| Compound | Method | Remark | Result |
|---|---|---|---|
| amorphous Si77K23 oxide | r²SCAN+rVV10 | a learned potential made the glass | average BEC of K 1.16 e; average BEC of O -1.60 e; average BEC of Si 3.10 e |
| amorphous Ta0.74Bi0.14Ti0.12Ox | r²SCAN+rVV10 | a learned potential made the glass | average BEC of Bi 4.46 e; average BEC of O -2.57 e; average BEC of Ta 6.38 e; average BEC of Ti 5.13 e |
| amorphous zirconium hafnium oxynitride (Zr0.58Hf0.42O1.217N0.522) | r²SCAN+rVV10 | a learned potential made the glass | average BEC of Hf 5.00 e; average BEC of N -3.36 e; average BEC of O -2.72 e; average BEC of Zr 5.06 e |
| amorphous Al0.76Hf0.12Si0.12Ox | r²SCAN+rVV10 | a learned potential made the glass | average BEC of Al 2.83 e; average BEC of Hf 4.49 e; average BEC of O -1.90 e; average BEC of Si 3.27 e |
| amorphous indium tin oxide (Sn/(In+Sn) = 0.38) | r²SCAN+rVV10 | a learned potential made the glass | average BEC of In 3.33 e; average BEC of O -2.13 e; average BEC of Sn 4.03 e |
| amorphous Al67Ba33 oxide | r²SCAN+rVV10 | a learned potential made the glass | average BEC of Al 2.51 e; average BEC of Ba 2.60 e; average BEC of O -1.91 e |
| amorphous Se0.56Sb0.39Ag0.05 | r²SCAN+rVV10 | a learned potential made the glass | average BEC of Ag 1.02 e; average BEC of Sb 2.97 e; average BEC of Se -2.16 e |
| amorphous Ta0.38Ga0.37Ti0.25Ox | r²SCAN+rVV10 | a learned potential made the glass | average BEC of Ga 3.27 e; average BEC of O -2.34 e; average BEC of Ta 5.89 e; average BEC of Ti 4.85 e |
| amorphous Lu50Ta50 oxide | r²SCAN+rVV10 | a learned potential made the glass | average BEC of Lu 3.85 e; average BEC of O -2.33 e; average BEC of Ta 5.50 e |
| amorphous Se0.54As0.46 | r²SCAN+rVV10 | a learned potential made the glass | average BEC of As 1.40 e; average BEC of Se -1.20 e |